{"formula": "YCo2Ga5", "sg": "P4/mmm", "xc": "r²SCAN", "calculated bandgap [eV]": 0.00}